Calculated properties

the aqueous cleavage of the Si-H bond of Si(SiH3)3-H (a cluster model of silicon) by water, 4 further explicit waters, in pure water, associative path by ωB97M-V/SMD//B3LYP-D4 (remark: this method missed its lab check) => ΔG(separated reactants → reactant complex) at 25 °C 25.5 kJ/mol, Gibbs energy change at 25 °C on going from the separated reactants to transition state 1 (Si-O formation accompanied by 2 H transfers) 122.6 kJ/mol, Gibbs free energy of the intermediate (adduct) relative to the separated reactants at 25 °C 120.6 kJ/mol, ΔG(TS2) vs. separated reactants (Si-H breaks, 2 H transfers, 25 °C) 127.8 kJ/mol, Gibbs free energy of the product complex relative to the separated reactants at 25 °C -14.6 kJ/mol
Si–N bond-breaking reaction with two HF in aqueous etching of SiCN, modeled by the Si(CH$_{2}$SiH$_{3}$)(OH)$_{2}$-NHSiH$_{3}$ cluster, associative route in 1 M pre-associated etchant with 3 extra explicit solvent waters by r2SCAN-D4/SMD//B3LYP-D4 (remark: this method missed its lab check) => ΔG(separated reactants → reactant complex) at 25 °C 14.2 kJ/mol, activation free energy from the separated reactants to the first transition state (Si–F bond formation) at 25 °C 38.4 kJ/mol, Gibbs free energy of the intermediate (adduct) relative to the separated reactants at 25 °C -4.7 kJ/mol, Gibbs energy at 25 °C of the second transition state, where the silicon–nitrogen bond breaks, referenced to infinitely separated reactants -1.9 kJ/mol, Gibbs free energy of the product complex relative to the separated reactants at 25 °C -52.5 kJ/mol
aqueous-phase hydrolysis of the Si-O linkage by water in the SiF$_{3}$-OSi(OH)$_{3}$ cluster representing SiO$_{2}$, cluster-continuum, 1 added explicit waters, pure H2O, addition–elimination via an adduct by DLPNO-CCSD(T)/CBS//B3LYP-D4 plus ωB97M-V/SMD solvation (remark: this method missed its lab check) => ΔG(separated reactants → reactant complex) at 25 °C 11.0 kJ/mol, activation free energy from the separated reactants to the first transition state (Si–O bond formation) at 25 °C 28.3 kJ/mol, ΔG(INT1, adduct) at 25 °C relative to separated reactants 24.1 kJ/mol, G$_{rel}$ of the 2nd TS (H transfer, 25 °C, reference: reactants at infinite separation) 41.5 kJ/mol, G(INT2, adduct) − G(separated reactants) at 25 °C 39.4 kJ/mol, G(INT3, adduct) − G(separated reactants) at 25 °C 41.2 kJ/mol
H$_{3}$O⁺-assisted hydrolysis of InCl$_{2}$(H$_{2}$O)–NHIn(OH)$_{2}$(H$_{2}$O) (a cluster mimicking InN) at the In–N bond in water, 1 M etchant, +3 explicit H2O, hydrolytic cleavage by r2SCAN-D4/SMD//B3LYP-D4 (remark: this method missed its lab check; includes the metal's uptake of water; the metal may hold too few waters; forms with a further bridge, which can be much lower, were left out) => ΔG(separated reactants → reactant complex) at 25 °C -65.5 kJ/mol, Gibbs energy of the transition state relative to the separated reactants (In-N breaking and H transfer, 25 °C) -0.4 kJ/mol, Gibbs free energy of the product complex relative to the separated reactants at 25 °C -80.3 kJ/mol
the aqueous cleavage of the Si-O bond of SiF3-OZr(OH)3 (a cluster model of a silicate of Zr) by OH⁻, 3 further explicit waters, etchant at 1 mol/L, associative path by r2SCAN-D4/SMD//B3LYP-D4 (remark: this method missed its lab check; includes the metal's uptake of water; the metal may hold too few waters; forms with a further bridge, which can be much lower, were left out) => ΔG(separated reactants → reactant complex) at 25 °C -75.8 kJ/mol, ΔG$_{TS1}$ referenced to the separate reactants (Si–O bond making and H transfer, T = 25 °C) -53.0 kJ/mol, ΔG(INT1, adduct) at 25 °C relative to separated reactants -92.9 kJ/mol, Gibbs free energy of TS2 (2 H transfers) relative to the separated reactants at 25 °C -62.3 kJ/mol, G(INT2, adduct) − G(separated reactants) at 25 °C -74.2 kJ/mol, Gibbs free energy of TS3 (Si–O bond formation with H transfer) relative to the separated reactants at 25 °C -50.9 kJ/mol
the aqueous cleavage of the Si-Ge bond of SiH2(GeH3)-GeH3 (a cluster model of SiGe) by OH⁻, no further explicit waters, etchant at 1 mol/L, associative path by PBE0-D3(BJ)/SMD//B3LYP-D4 (remark: this method missed its lab check; with so few waters the separated reactants lie too high, so the etchant seems too reactive) => ΔG(separated reactants → reactant complex) at 25 °C 16.2 kJ/mol, activation free energy from the separated reactants to the first transition state (Si–O bond formation) at 25 °C 31.4 kJ/mol, ΔG(INT1, adduct) at 25 °C relative to separated reactants -16.6 kJ/mol, Gibbs energy at 25 °C of the second transition state, where the silicon–germanium bond breaks, referenced to infinitely separated reactants -12.1 kJ/mol, relative Gibbs energy ΔG of INT2 (bond cleaved, incoming group bound to the central atom, 25 °C, separated reactants as zero) -44.0 kJ/mol, free energy of the third activated complex (H transfer) relative to the sum of the individual reactant free energies at 25 °C -24.7 kJ/mol
aqueous cleavage of the Hf-O bond of Hf(OH)$_{3}$-OAl(OH)$_{2}$(H$_{2}$O) (a cluster model of doped or mixed HfO$_{2}$) by H$_{3}$PO$_{4}$, extra explicit waters: 3, etchant: 1 M, path: new group binds to the metal first by LC-ωPBE-D3(BJ)/SMD//B3LYP-D4 (remark: this method missed its lab check; includes the metal's uptake of water; the metal may hold too few waters; forms with a further bridge, which can be much lower, were left out) => ΔG(separated reactants → reactant complex) at 25 °C -93.9 kJ/mol, activation free energy from the separated reactants to the first transition state (Hf–O bond formation) at 25 °C -66.0 kJ/mol, Gibbs free energy change from the separated reactants to the bond-intact intermediate bearing a new non-water ligand on the metal center at 25 °C -123.4 kJ/mol, Gibbs energy at 25 °C of the second transition state, where the hafnium–oxygen bond breaks, referenced to infinitely separated reactants -82.1 kJ/mol, Gibbs free energy of the product complex relative to the separated reactants at 25 °C -122.7 kJ/mol
the aqueous oxidation of the Si-Ge bond of SiH(GeH3)(OH)-GeH3 (a cluster model of SiGe) by H2O2 with HCl, 3 further explicit waters, etchant at 1 mol/L, its parts already together, multistep oxidation by ωB97M-V/SMD//B3LYP-D4 (remark: this method missed its lab check) => ΔG(separated reactants → reactant complex) at 25 °C 16.4 kJ/mol, ΔG$_{TS1}$ referenced to the separate reactants (Si–O bond making and H transfer, T = 25 °C) 42.6 kJ/mol, Gibbs free energy of the intermediate (adduct) relative to the separated reactants at 25 °C 37.3 kJ/mol, free energy of the second transition state (formation of the Ge-O bond, cleavage of the Si-Ge and O-O bonds and hydrogen transfer) with respect to the isolated reactants at 25 °C 93.3 kJ/mol, Gibbs free energy of the product complex relative to the separated reactants at 25 °C -450.7 kJ/mol
the aqueous cleavage of the Si-Ge bond of Si(GeH3)(OH)2-GeH3 (a cluster model of SiGe) by HF, 4 further explicit waters, etchant at 1 mol/L, associative path by PBE0-D3(BJ)/SMD//B3LYP-D4 (remark: this method missed its lab check) => ΔG(separated reactants → reactant complex) at 25 °C 17.3 kJ/mol, Gibbs energy change at 25 °C on going from the separated reactants to transition state 1 (Si-F formation accompanied by 3 H transfers) 54.7 kJ/mol, ΔG(INT1, adduct) at 25 °C relative to separated reactants 46.2 kJ/mol, Gibbs energy at 25 °C of the second transition state, where the silicon–germanium bond breaks, referenced to infinitely separated reactants 51.1 kJ/mol, relative Gibbs energy ΔG of INT2 (bond cleaved, incoming group bound to the central atom, 25 °C, separated reactants as zero) 38.3 kJ/mol, Gibbs free energy of the product complex relative to the separated reactants at 25 °C -76.8 kJ/mol
the aqueous oxidation of the Si-Si bond of Si(OH)3-Si(GeH3)3 (a cluster model of SiGe) by H2O2, 3 further explicit waters, etchant at 1 mol/L, multistep oxidation by PBE0-D3(BJ)/SMD//B3LYP-D4 (remark: this method missed its lab check) => ΔG(separated reactants → reactant complex) at 25 °C 14.7 kJ/mol, Gibbs free energy of the intermediate (adduct) relative to the separated reactants at 25 °C 69.2 kJ/mol, G(TS2) − G(separated reactants) at 25 °C (TS2: Si–O formation, Si–Si and O–O cleavage, 2 H transfers) 83.0 kJ/mol, Gibbs free energy of the product complex relative to the separated reactants at 25 °C -488.1 kJ/mol
HO$_{2}$⁻-mediated cleavage of the Si-N bond of the silicon nitride cluster model Si(NH$_{2}$)(OH)$_{2}$-NHSiH$_{3}$ in water, the O-O bond of HO$_{2}$⁻ staying intact, microsolvated by 3 extra waters, 1 mol/L etchant, associative route by ωB97M-V/SMD//B3LYP-D4 (remark: this method missed its lab check) => ΔG(separated reactants → reactant complex) at 25 °C 0.9 kJ/mol, activation free energy from the separated reactants to the first transition state (Si–O bond formation) at 25 °C 28.5 kJ/mol, ΔG(INT1, adduct) at 25 °C relative to separated reactants 12.5 kJ/mol, G$_{rel}$ of the 2nd TS (H transfer, 25 °C, reference: reactants at infinite separation) 39.1 kJ/mol, G(INT2, adduct) − G(separated reactants) at 25 °C 27.5 kJ/mol, G(TS3, Si-N breaking) − ΣG(isolated reactants) at 25 °C 28.1 kJ/mol
HO$_{2}$⁻-mediated cleavage of the Si-N bond of the silicon nitride cluster model Si(OH)F$_{2}$-NHSiH$_{3}$ in water, the O-O bond of HO$_{2}$⁻ staying intact, microsolvated by 3 extra waters, 1 mol/L etchant, associative route by PBE0-D3(BJ)/SMD//B3LYP-D4 (remark: this method missed its lab check) => ΔG(separated reactants → reactant complex) at 25 °C -31.0 kJ/mol, activation free energy from the separated reactants to the first transition state (Si–O bond formation) at 25 °C 15.1 kJ/mol, ΔG(INT1, adduct) at 25 °C relative to separated reactants -29.1 kJ/mol, G(INT2, adduct) − G(separated reactants) at 25 °C 1.2 kJ/mol, free energy of the third activated complex (H transfer) relative to the sum of the individual reactant free energies at 25 °C 9.4 kJ/mol, G(INT3, adduct) − G(separated reactants) at 25 °C 11.3 kJ/mol
solution-phase (water) cleavage of Ge-H in cluster Ge(SiH$_{3}$)$_{3}$-H representing SiGe, by H2O aided by H$_{3}$PO$_{4}$, 3 additional explicit water molecules, 1 M etchant, direct pathway without adduct formation by ωB97M-V/C-PCM//B3LYP-D4 (remark: this method missed its lab check) => ΔG(separated reactants → reactant complex) at 25 °C 45.0 kJ/mol, free energy change at 25 °C from the separate reactants to the transition state for Ge-O bond making, Ge-H bond breaking and H transfer 152.9 kJ/mol, Gibbs free energy of the product complex relative to the separated reactants at 25 °C 49.9 kJ/mol
the aqueous cleavage of the Si-Si bond of SiH3-SiH3 (a cluster model of silicon) by HF, 1 further explicit water, etchant at 1 mol/L, direct path with no adduct by PBE0-D3(BJ)/SMD//B3LYP-D4 (remark: this method missed its lab check) => ΔG(separated reactants → reactant complex) at 25 °C 26.7 kJ/mol, Gibbs free energy of the product complex relative to the separated reactants at 25 °C -44.2 kJ/mol
F⁻-induced Si–Si bond scission in the silicon model cluster Si(SiH$_{3}$)F$_{2}$–SiH$_{3}$ in water, no explicit water beyond the model, etchant concentration 1 mol·L⁻¹, associative mechanism by ωB97M-V/SMD//B3LYP-D4 (remark: this method missed its lab check; with so few waters the separated reactants lie too high, so the etchant seems too reactive) => ΔG(separated reactants → reactant complex) at 25 °C 16.3 kJ/mol, Gibbs free energy of the intermediate (adduct) relative to the separated reactants at 25 °C -93.5 kJ/mol, Gibbs free energy of the product complex relative to the separated reactants at 25 °C -32.3 kJ/mol
silicon nitride wet-etch step in which aqueous HF with HCl breaks the Si-N bond of the model cluster Si(NH$_{2}$)(OH)$_{2}$-NH$_{2}$, associative route in 1 M pre-associated etchant with 3 extra explicit solvent waters by ωB97M-V/SMD//B3LYP-D4 (remark: this method missed its lab check) => ΔG(separated reactants → reactant complex) at 25 °C -35.8 kJ/mol, ΔG$_{TS1}$ referenced to the separate reactants (Si–F bond making and H transfer, T = 25 °C) -18.0 kJ/mol, ΔG(INT1, adduct) at 25 °C relative to separated reactants -60.8 kJ/mol, Gibbs free energy of TS2 (2 H transfers) relative to the separated reactants at 25 °C -52.3 kJ/mol, G(INT2, adduct) − G(separated reactants) at 25 °C -55.3 kJ/mol, free energy of the third transition state (3 hydrogen transfers) relative to the isolated reactants at 25 °C -49.8 kJ/mol
the aqueous cleavage of the Si-O bond of Si(OSiH3)2(OH)-OH (a cluster model of SiO2) by F⁻ with NH4⁺, 3 further explicit waters, etchant at 1 mol/L, its parts already together, associative path by r2SCAN-D4/SMD//B3LYP-D4 (remark: this method missed its lab check) => ΔG(separated reactants → reactant complex) at 25 °C 2.7 kJ/mol, activation free energy from the separated reactants to the first transition state (Si–F bond formation) at 25 °C 34.1 kJ/mol, ΔG(INT1, adduct) at 25 °C relative to separated reactants 20.2 kJ/mol, Gibbs free energy of TS2 (2 H transfers) relative to the separated reactants at 25 °C 46.1 kJ/mol, G(INT2, adduct) − G(separated reactants) at 25 °C 49.2 kJ/mol, G(INT3, adduct) − G(separated reactants) at 25 °C 51.1 kJ/mol
the aqueous cleavage of the B-O bond of B(OH)2-OSi(OH)3 (a cluster model of borosilicate glass) by OH⁻, no further explicit waters, etchant at 1 mol/L, associative path by PBE0-D3(BJ)/SMD//B3LYP-D4 (remark: this method missed its lab check; with so few waters the separated reactants lie too high, so the etchant seems too reactive) => ΔG(separated reactants → reactant complex) at 25 °C -75.3 kJ/mol, ΔG$_{TS1}$ referenced to the separate reactants (B–O bond making and H transfer, T = 25 °C) -28.4 kJ/mol, Gibbs free energy of the intermediate (adduct) relative to the separated reactants at 25 °C -74.1 kJ/mol, Gibbs energy at 25 °C of the second transition state, where the boron–oxygen bond breaks, referenced to infinitely separated reactants -18.9 kJ/mol, Gibbs free energy of the product complex relative to the separated reactants at 25 °C -72.7 kJ/mol
the aqueous cleavage of the Si-N bond of SiF3-NHSiF3 (a cluster model of silicon nitride) by water (helped by H3PO4), 3 further explicit waters, etchant at 1 mol/L, associative path by PBE0-D3(BJ)/SMD//B3LYP-D4 (remark: this method missed its lab check) => ΔG(separated reactants → reactant complex) at 25 °C 14.4 kJ/mol, ΔG(INT1, adduct) at 25 °C relative to separated reactants -3.0 kJ/mol, free energy of the Si–O bond-forming/H-transfer transition state TS2 at 25 °C relative to the reactants at infinite separation 36.7 kJ/mol, G(INT2, adduct) − G(separated reactants) at 25 °C 12.5 kJ/mol, free energy of the third transition state (2 hydrogen transfers) relative to the isolated reactants at 25 °C 32.1 kJ/mol, G(INT3, adduct) − G(separated reactants) at 25 °C -9.6 kJ/mol
aqueous cleavage of the Si-N bond of SiCl(OH)2-NHSiH3 (a cluster model of nitride with leftover Cl) by HF with H3PO4, associative route in 1 M pre-associated etchant with 3 extra explicit solvent waters by r2SCAN-D4/SMD//B3LYP-D4 (remark: this method missed its lab check) => ΔG(separated reactants → reactant complex) at 25 °C 9.3 kJ/mol, ΔG(INT1, adduct) at 25 °C relative to separated reactants 42.4 kJ/mol, G(INT2, adduct) − G(separated reactants) at 25 °C 15.0 kJ/mol, relative Gibbs energy of transition state 3 (Si-F formation and 2 H transfers, separated reactants = 0, 25 °C) 44.5 kJ/mol, G(INT3, adduct) − G(separated reactants) at 25 °C -20.9 kJ/mol, ΔG‡ of TS4 (Si–O bond scission) measured from the separated reactants at 25 °C 25.2 kJ/mol
the aqueous cleavage of the Si-O bond of SiF3-OSiH3 (a cluster model of SiO2) by acid hydrolysis with H3O⁺, 4 further explicit waters, etchant at 1 mol/L, associative path by r2SCAN-D4/SMD//B3LYP-D4 (remark: this method missed its lab check; probably too high, as the hydronium must stay beside the bond) => ΔG(separated reactants → reactant complex) at 25 °C 25.5 kJ/mol, activation free energy from the separated reactants to the first transition state (Si–O bond formation) at 25 °C 38.7 kJ/mol, ΔG(INT1, adduct) at 25 °C relative to separated reactants 31.6 kJ/mol, Gibbs free energy of TS2 (2 H transfers) relative to the separated reactants at 25 °C 45.5 kJ/mol, G(INT2, adduct) − G(separated reactants) at 25 °C 37.1 kJ/mol, G(TS3, Si-O breaking) − ΣG(isolated reactants) at 25 °C 45.2 kJ/mol
cleavage of the Ge–O bond of GeH$_{3}$-OH by HF in the presence of H$_{3}$O⁺ in water, associative route in 1 M pre-associated etchant with 3 extra explicit solvent waters by DLPNO-CCSD(T)/CBS//B3LYP-D4 plus ωB97M-V/SMD solvation (remark: this method missed its lab check) => ΔG(separated reactants → reactant complex) at 25 °C 9.4 kJ/mol
H$_{3}$O⁺-assisted Si–O scission of Si(NH$_{2}$)(OH)$_{2}$-OSiH$_{3}$ (SiON cluster model) by H$_{3}$PO$_{4}$ in water, associative route in 1 M pre-associated etchant with 3 extra explicit solvent waters by ωB97M-V/SMD//B3LYP-D4 (remark: this method missed its lab check) => ΔG(separated reactants → reactant complex) at 25 °C -7.3 kJ/mol, activation free energy from the separated reactants to the first transition state (Si–O bond formation) at 25 °C 18.5 kJ/mol, ΔG(INT1, adduct) at 25 °C relative to separated reactants -1.1 kJ/mol, free energy of the second transition state (formation of the Si–O bond) relative to the isolated reactants at 25 °C 36.3 kJ/mol, G(INT2, adduct) − G(separated reactants) at 25 °C 0.4 kJ/mol, free energy of the third activated complex (H transfer) relative to the sum of the individual reactant free energies at 25 °C 0.7 kJ/mol
aqueous-phase hydrolysis of the Sc-O linkage by water in the ScF$_{2}$(H$_{2}$O)-OSc(OH)$_{2}$(H$_{2}$O) cluster representing Sc$_{2}$O$_{3}$, hydrolytic cleavage in neat water with 3 additional explicit waters by ωB97M-V/C-PCM//B3LYP-D4 (remark: this method missed its lab check; includes the metal's uptake of water; the metal may hold too few waters; forms with a further bridge, which can be much lower, were left out) => ΔG(separated reactants → reactant complex) at 25 °C -125.7 kJ/mol, Gibbs energy of the activated complex for scandium–oxygen bond rupture minus that of the isolated reactants at 25 °C -74.7 kJ/mol, Gibbs free energy of the product complex relative to the separated reactants at 25 °C -96.5 kJ/mol